First-principles data

EuSnO₂Cl₂ (P4mm) was studied in DFT (PBE), where its largest atomic spin magnetic moment equals 6.594 μ_B.

NaYbSe₂ (R-3m) was studied in DFT (PBE), where its electron effective mass equals 0.50 m₀.